With ωB97X-D3(BJ), we obtain for gaseous ReBr⁺ (sextet, cation of: rhenium monobromide) a Re-Br internuclear distance of 2.304 angstrom.
Calculations on gaseous ReBr3⁺ (quartet, cation of: rhenium tribromide) with ωB97X-D3(BJ) yield a r(Re-Br) (center to ligand) of 2.291 angstrom and an angle between two Re–Br bonds of 120 deg.